First-principles data

When Ga at the Al position complexed with Ge at the Al position in wurtzite aluminum nitride in P6_3mc, No. 186 (charge 0, spin 1/2, about Cs symmetry, nucleus: Al with 4 N at 1.86 to 1.89 Å, 3.19 Å from the atom with the most spin) is calculated with PBEsol on HSE06 geometries (remark: this charge is never the stable one), the ²⁷Al C_Q is 1.66 MHz and the local spin population from Voronoi analysis is 0.015 electrons.
When surface reaction Al(CH3O)I2* → AlI2* + CH3O* over Al-terminated D0_23-ZrAl3(110) is calculated with r²SCAN+rVV10//rev-vdW-DF2 (remark: this method puts whole depositions too far uphill), the energy of reaction with all species adsorbed separately is 0.27 eV.
When a C atom (bonded to 3 H and C; one of 6 alike) of intact adsorbed Mo(NtBu)2(NMe2)2 on F-terminated amorphous SiO2 (4.1 F nm⁻²) (0.69 nm⁻² coverage) is calculated with r²SCAN ΔSCF on r²SCAN+rVV10 geometries (remark: its lab check passed, but had no case like this; one small patch, and a learned potential made the glass; the surface is metastable, as it has a lower form), the C 1s core-level binding energy (CLBE, from the surface's pre-adsorption vacuum level, aligned to one measured peak) is 290.64 eV.
We ran RPBE on rescaled r²SCAN geometries on a free-standing 3.14 nm thick (001) film of IrSi in Pnma (40 atomic layers, both faces Si-terminated and cut 0.89 Å above the next Ir layer, 300 K, current along [100]) (remark: not checked against measurements) and found that its G_ball/W (ΔE_F = -0.2 eV) is 8.55 G₀/nm, its G_ball/W (ΔE_F = -0.1 eV) is 6.58 G₀/nm, its G_ball/W (ΔE_F = +0.1 eV) is 5.53 G₀/nm and its G_ball/W (ΔE_F = +0.2 eV) is 5.43 G₀/nm.
When the reaction S-S + HCl → S-Cl + H-S of one molecule with one S-S bond in amorphous GeS2 (at one 2.06 Å bond picked as typical, with the attacked S bonded to 1 S and 1 Ge, and the leaving S to 1 S and 1 Ge at an angle of 94° to the bond) is calculated with PBE0-D3(BJ) on r²SCAN+rVV10 geometries (remark: the same calculation in r2SCAN+rVV10 missed its lab check on reaction energies; a learned potential made the glass), the reaction energy ΔE referenced to the isolated molecule and the bare glass, negative if favorable is 0.38 eV.
We ran r²SCAN ΔSCF on r²SCAN+rVV10 geometries on a surface O atom (bonded to H and Ga, and to Ga of the adsorbate; 0.3 Å below the adsorbate-free surface's top heavy atom) beside the adsorbed product of the step O-GaMe2* + H2O → O-GaMe(OH)* + CH4 (earlier: GaMe3 binds at O-H and loses Me as CH4) on OH-covered β-Ga2O3(010) (terminal hydroxyl density 5.8 nm⁻², bridging hydroxyl density 5.8 nm⁻²) (0.73 nm⁻² coverage) (remark: its lab check passed, but had no case like this; the product may have lower forms) and found that its O 1s core-level binding energy (CLBE, from the surface's pre-adsorption vacuum level, aligned to one measured peak) is 537.89 eV, its ΔE_B(O 1s) relative to the substrate line is 2.15 eV, its O 1s CLS in the initial-state approximation, relative to the substrate peak is 1.18 eV and its screening component of the substrate-referenced oxygen 1s binding-energy shift is 0.97 eV.
When Au at the Si position in 4H-silicon carbide (4H, Si(h) site, neutral charge state, 3 unpaired electrons) is calculated with r²SCAN + T-matrix (remark: not checked against measurements; leaves out scattering by the defect's spin or reorientation), the lowest resonance frequency of phonon scattering from scattering phase shifts, sharp and broad resonances alike is 2.9 THz.
When N on O's site next to Si on Y's site in cubic Y2O3 in Ia-3 (charge +3, spin 1/2, on the Y site with 6 O at a mean 2.28 Å, about C1 symmetry, nucleus: Si with 3 O at 1.64 to 1.66 Å and 1 N at 1.81 Å, part of the defect, 1.81 Å from the atom with the most spin) is calculated with PBEsol on HSE06 geometries, the local spin population from Voronoi analysis is 0.004 electrons.